Calculated properties

Crystal  Space group  Functional  Remark  Polycrystalline longitudinal elastic wave velocity v_l [km s⁻¹]  Transverse acoustic velocity v_T in polycrystalline form [km s⁻¹]  Debye temperature (elastic) [K]
orthorhombic Na3LiCl4  Imm2  PBEsol  -  4.007  1.782  204.8
cubic VMo3  Fm-3m  r2SCAN  -  6.550  3.395  458.3
monoclinic MgCdZn2S4  Cm  PBEsol  -  5.107  2.512  303.0
Ca2AuCu3  Cm  PBEsol  -  3.971  2.015  253.4
cubic Y6Al2N  Fm-3m  r2SCAN  -  5.250  3.147  356.5
TaNb3Pt  Cmmm  PBEsol  -  4.695  2.078  271.8
orthorhombic Ga5Al3Sb4As4  Amm2  PET-OMAD-S (machine-learned potential)  -  4.478  2.567  287.8
triclinic Gd5ScTeO12  P1  PBEsol  -  5.587  2.967  414.1
cubic SrPd4Ag  F-43m  PET-MAD-S 1.6 (machine-learned potential)  -  3.987  1.886  239.4
monoclinic ScInZr4N6  C2/m  PBEsol  -  7.737  4.453  645.8
HfZn7  Fm-3m  PET-OMat-S (machine-learned potential)  -  3.610  1.654  218.3
orthorhombic TiNbNi  Ima2  PBEsol  -  5.721  2.534  347.3
orthorhombic TiWPtAl3  Amm2  PBEsol  -  5.458  2.953  398.8
rhombohedral gadolinium orthogallate (GdGaO3)  R3c  r2SCAN  -  5.648  3.129  463.9
trigonal Mo6B2Ge  P312  HSE06  -  6.024  3.068  416.9
AlIn2As3  P6322  HISS  -  4.205  1.827  221.8
monoclinic Co3Ag2Sn  C2/m  PBEsol  -  4.395  1.976  272.8
monoclinic Mg3Pd6AgAu2  C2/m  PBEsol  -  4.374  2.114  283.8
monoclinic InAlGa2AsSb3  Pm  PET-MAD-S 1.6 (machine-learned potential)  -  4.076  2.285  246.7
cubic Zr4PN3  Pm-3m  PBEsol  -  7.601  4.402  611.7
monoclinic Hf2ZrTi3N6  C2/m  PBEsol  doubtful: it relaxed to a cell whose proportions differ from the given one's by over 8%  7.564  4.422  667.7
trigonal Y3InAg2  P-3m1  PBEsol  -  3.899  1.933  224.4
orthorhombic I4BrF3  Imm2  HSE06+D3(BJ)  -  1.869  1.016  108.3
cubic LaNi4In  F-43m  MACE-MPA-0 (machine-learned potential)  -  4.566  2.292  306.4